Calculated properties

Within r2SCAN meta-GGA, Ni substituting for Au (next to 7 In and 1 Sb) in Au3In4Sb2 (space group P3m1) (1 in 12) is found to have a substitution energy of 0.1 eV.